Simulation summary

3C-carborundum (space group F-43m, #216), I substitutional on C (I_C), charge +3, no free-carrier scattering by PBEsol (partly with r²SCAN force constants) + T-matrix and Boltzmann transport (remark: the same calculation in r2SCAN missed its lab check on dopants that give free carriers; the defect's scattering is probably a little low; may not be converged in the phonon mesh; rough, as it's largely extrapolated to long waves; from a small supercell, whose images affect the defect strongly) => k_L (300 K, defect conc. 1e21 cm⁻³) 48.0 W/(m·K)